First-principles data

Compound	Symmetry	Functional	Atomic volume [A^3/atom]
CdZn3O4	P-4m2	PET-OMat-S (machine-learned potential)	13.4